Computed values

At the rSCAN level, Pd2SSe (P-4m2, tetragonal) shows a density of states within about 0.2 eV of the Fermi energy of 0.270 states/eV per atom and an average electron speed at the Fermi level of 1.981 10⁵ m/s.